DFT results

crystal, theory, remark, φBn [eV], φBp [eV]
ScFe₂ on top of GaN(0001), r2SCAN with HSE06 band edges, this method failed its lab check, 0.88, 2.27